- Al2GaAs3 (space group No. 44), (010) surface, 6.1 Å thick layer: DFT-r2SCAN conduction band minimum below the vacuum level 4.80 eV
- HfSSe, neutral Hf vacancy defect in a sheet, 36 atoms per supercell: DFT (LDA) conduction band minimum below the vacuum level 6.29 eV
- strontium hydride bromide (space group No. 129), (100) surface, 6.3 Å thick layer: PBE+D3 conduction band minimum below the vacuum level 1.66 eV
- HfSnO4 (space group No. 14), (001) surface, 10.7 Å thick layer: PBE0@PBE conduction band minimum below the vacuum level 3.45 eV
- orthorhombic strontium zirconium trioxide (space group No. 62), (001) surface, 11.7 Å thick layer: RPBE conduction band minimum below the vacuum level 1.58 eV
- WSeTe (space group No. 186), freestanding sheet, 1 ML: DFT (LDA) (remark: doubtful) conduction band minimum below the vacuum level 3.23 eV
- M'-yttrium orthotantalate, (010) surface, 10.8 Å thick layer: DFT-PBE conduction band minimum below the vacuum level 3.48 eV
- Li4SiGeO6 (space group No. 8), (010) surface, 14.2 Å thick layer: DFT-PBEsol conduction band minimum below the vacuum level 1.90 eV
- CdGeI6 (space group No. 149), freestanding sheet, 1 ML: PBE+D3 conduction band minimum below the vacuum level 5.69 eV
- ferroelectric LiNbO3 (space group R3c), (11-20) surface, 7.8 Å film: DFT-PBE conduction band minimum below the vacuum level 4.12 eV [experiment: LiNbO3 (R3c): electron affinity = 1.5 eV]
- B2NP (space group No. 160), (11-20) surface, 8.7 Å thick layer: revPBE conduction band minimum below the vacuum level 4.50 eV
- InSb3SeTe5 (space group No. 6), freestanding sheet, number of layers: 2: optB88-vdW (remark: doubtful) conduction band minimum below the vacuum level 4.86 eV
- c-elemental silicon, (111) surface, 9.5 Å film with H-terminated surfaces: RPBE conduction band minimum below the vacuum level 3.58 eV
- titanium(IV) oxide, (001)-cut slab, ≈9 Å thick, O → S substitution at the outermost O sites: RPBE conduction band minimum below the vacuum level 5.11 eV
- Sr2MgH6, (10-10)-cut slab, thickness: approx. 9 Å, indexing: ordered cell, substitution: Br for outermost H: HSE06@PBE conduction band minimum below the vacuum level 1.96 eV
- aluminium antimonide (space group No. 216), (110) surface, 4.4 Å thick layer: DFT-PBEsol conduction band minimum below the vacuum level 3.77 eV [experiment: electron affinity = 3.6 eV (single crystal, (110) face, 300 K)]
- SnGe (space group No. 156), (11-20) surface, 4.3 Å film with H-terminated surfaces: DFT-r2SCAN conduction band minimum below the vacuum level 3.31 eV
- germanium(II) sulfide, freestanding sheet: DFT-HSE06 conduction band minimum below the vacuum level 2.94 eV
- Sb4AsPS4 (space group Cm), (010) surface, 7.9 Å film: DFT-PBEsol conduction band minimum below the vacuum level 4.91 eV
- clausthalite (lead monoselenide), (001) surface, 18.3 Å thick layer: HSE06@PBE conduction band minimum below the vacuum level 3.59 eV [experiment: PbSe (Fm-3m): electron affinity = 4.2 eV]
- GaN, (10-10) film, about 8 Å thick, with Al for the outermost Ga: DFT-PBE conduction band minimum below the vacuum level 3.57 eV
- α-Ga2O3 (space group R-3c), (0001) surface, 9.0 Å film: DFT-PBE conduction band minimum below the vacuum level 3.94 eV [experiment: Ga2O3 (C2/m): electron affinity = 4 eV (approximate)]
- sodium lanthanum oxide (space group No. 141), (001) surface, 14.2 Å thick layer: r²SCAN+rVV10 conduction band minimum below the vacuum level 0.91 eV
- BaS (space group P63/mmc), (11-20) surface, 10.9 Å film: DFT-r2SCAN conduction band minimum below the vacuum level 1.95 eV [experiment: BaS (cubic, Fm-3m): electron affinity = 0.84 eV (800 K)]
- sodium hexafluorophosphate (space group No. 225), (001) surface, 7.8 Å thick layer: PBE0@PBE conduction band minimum below the vacuum level 1.51 eV
- InGaNAs (space group No. 160), (11-20) surface, 7.4 Å thick layer: PBE+D3(BJ) conduction band minimum below the vacuum level 4.37 eV
- Li2ClF (space group No. 123), (110) surface, 16.5 Å thick layer: AM05 conduction band minimum below the vacuum level 0.83 eV
- cubic gallium(III) antimonide, (110) surface, 13.2 Å thick layer: PBE+D3 conduction band minimum below the vacuum level 4.09 eV [experiment: electron affinity = 4.06 eV (single crystal, (110) face, photoelectric threshold minus gap)]
- sodium aluminum dioxide (space group No. 33), (010) surface, 10.6 Å thick layer: HSE06@PBE conduction band minimum below the vacuum level 2.37 eV
- BiSbTe3 (space group P2/m), sheet, 2 layers: PBE0@PBE conduction band minimum below the vacuum level 3.97 eV
- RbBa2PCl2 (space group No. 187), (11-20) surface, 4.5 Å thick layer: PBE0@PBE conduction band minimum below the vacuum level 1.37 eV
- BiSbI6, freestanding sheet: DFT (LDA) conduction band minimum below the vacuum level 3.89 eV